* Hg32Be7TcSe40 in P-4, #81: r2SCAN+rVV10 formation enthalpy -0.32 eV atom⁻¹
* Re2PtN in P-6m2, #187: r²SCAN bulk elastic modulus 368 GPa